quartz (SiO2) (#154), B-on-Si substitution, charge 0, spin 1/2, about C1 symmetry, nucleus: O with 1 Si at 1.66 Å, with the most spin
functional: DD-PBE0 on HSE06 geometries
¹⁷O Fermi contact term: -49.8 MHz
¹⁷O dipolar hyperfine coupling T (A∥ = a_iso + 2T): -137 MHz
quadrupolar coupling constant χ of oxygen-17: -16.1 MHz
N↑ − N↓ in the atom's Voronoi cell: 0.952 electrons